According to optPBE-vdW, the (11-20) surface of BaPtZn (P63/mmc) (4.4 Å film) (remark: doubtful) has a work function of 2.76 eV. At the HSE06 level, Cd substituting for Ca (site 2 of 3) in SrCa6Mg2 (P4/mmm) (1 in 24) shows a substitution energy of -0.32 eV.